Simulation summary

We ran SevenNet-l3i5 (machine-learned potential) on O8 Si1 Sn2 Ti1 (I-4m2) and found that its average volume per atom is 11.7 Å^3/atom.